Simulation summary

Cu<sub>2</sub>Te<sub>2</sub>O<sub>5</sub>Cl<sub>2</sub> (space group P-4); DFT (r2SCAN); isochoric specific heat at 298 K 0.421 J/(g K)
LiClO<sub>4</sub>·H<sub>2</sub>O (space group C2/c); DFT (r2SCAN); isochoric specific heat at 298 K 1.07 J/(g K)
La<sub>3</sub>Sb<sub>5</sub>O<sub>12</sub> (space group I-43m); DFT (r2SCAN); isochoric specific heat at 298 K 0.338 J/(g K)
La<sub>3</sub>AlCrS<sub>7</sub> (space group P2<sub>1</sub>); DFT (r2SCAN); isochoric specific heat at 298 K 0.379 J/(g K)
LiTf (LiCSO<sub>3</sub>F<sub>3</sub>) (space group P2<sub>1</sub>/c); r²SCAN+rVV10; isochoric specific heat at 298 K 0.909 J/(g K)
CdS<sub>2</sub>O<sub>3</sub>·2H<sub>2</sub>O (space group P2<sub>1</sub>/c); r²SCAN+rVV10; isochoric specific heat at 298 K 0.682 J/(g K)
CuAuAl2Te4 (space group I-4); r²SCAN+rVV10; isochoric specific heat at 298 K 0.228 J/(g K)
K<sub>2</sub>Al<sub>2</sub>Si<sub>3</sub>O<sub>10</sub> (space group Fdd2); DFT (r2SCAN); isochoric specific heat at 298 K 0.739 J/(g K)
CaFeP<sub>2</sub>O<sub>7</sub> (space group P-1); r²SCAN+U; isochoric specific heat at 298 K 0.673 J/(g K)
KLaPdO<sub>3</sub> (space group C2/m); DFT (r2SCAN); isochoric specific heat at 298 K 0.387 J/(g K)
BaSrFe<sub>4</sub>O<sub>8</sub> (space group P-31m); r²SCAN+U; isochoric specific heat at 298 K 0.479 J/(g K)
banalsite (Na<sub>2</sub>BaAl<sub>4</sub>Si<sub>4</sub>O<sub>16</sub>) (space group Iba2); DFT (r2SCAN); isochoric specific heat at 298 K 0.670 J/(g K)
Na<sub>2</sub>Ni<sub>3</sub>(PO<sub>4</sub>)<sub>2</sub>(OH)<sub>2</sub> (space group C2/m); r²SCAN+U; isochoric specific heat at 298 K 0.697 J/(g K)
CuScS<sub>2</sub> (space group Pnma); DFT (r2SCAN); isochoric specific heat at 298 K 0.526 J/(g K)
CuGa<sub>3</sub>P<sub>2</sub>Se<sub>2</sub> (space group P-4m2); DFT (r2SCAN); isochoric specific heat at 298 K 0.368 J/(g K)
Al2SeS2 (space group I41md); r²SCAN+rVV10; isochoric specific heat at 298 K 0.538 J/(g K)
tellurium(IV) oxide (TeO<sub>2</sub>) (space group C2/c); r²SCAN+rVV10; isochoric specific heat at 298 K 0.358 J/(g K)
hexagonal perovskite Ba<sub>5</sub>Nb<sub>4</sub>O<sub>15</sub>; DFT (r2SCAN); isochoric specific heat at 298 K 0.373 J/(g K)
stannous metaphosphate (SnP<sub>2</sub>O<sub>6</sub>) (space group Cc); DFT (r2SCAN); isochoric specific heat at 298 K 0.527 J/(g K)
ordered Mg<sub>0.75</sub>Hg<sub>0.25</sub>O (space group Pmn2<sub>1</sub>); DFT (r2SCAN); isochoric specific heat at 298 K 0.453 J/(g K)
PbCrO(BO<sub>3</sub>) (space group Pnma); r²SCAN+U; isochoric specific heat at 298 K 0.350 J/(g K)
In<sub>3</sub>CrF<sub>6</sub> (space group R-3); r²SCAN+U; isochoric specific heat at 298 K 0.438 J/(g K)
Cu<sub>2</sub>HfTe<sub>2</sub>Se (space group C2/m); DFT (r2SCAN); isochoric specific heat at 298 K 0.226 J/(g K)
BaPr2ZnO5 (space group I4/mcm); DFT (r2SCAN); isochoric specific heat at 298 K 0.341 J/(g K)
TiVO4 (space group Pmn21); r²SCAN+U; isochoric specific heat at 298 K 0.669 J/(g K)
t-barium tin tetrafluoride; r²SCAN+rVV10; isochoric specific heat at 298 K 0.411 J/(g K)
ordered Bi<sub>2</sub>Te<sub>1.5</sub>Se<sub>1.5</sub> (space group Cm); r²SCAN+rVV10; isochoric specific heat at 298 K 0.168 J/(g K)
MgZrN<sub>2</sub> (space group R-3m); DFT (r2SCAN); isochoric specific heat at 298 K 0.529 J/(g K)
Li2Pt(OH)6 (space group P-3); r²SCAN+rVV10; isochoric specific heat at 298 K 0.657 J/(g K)
Sr<sub>5</sub>Ga<sub>6</sub>O<sub>14</sub> (space group P2<sub>1</sub>/c); DFT (r2SCAN); isochoric specific heat at 298 K 0.455 J/(g K)
bridgmanite (magnesium metasilicate); DFT (r2SCAN); isochoric specific heat at 298 K 0.800 J/(g K)
InGa2Sb3 (space group Cc); r²SCAN+rVV10; isochoric specific heat at 298 K 0.231 J/(g K)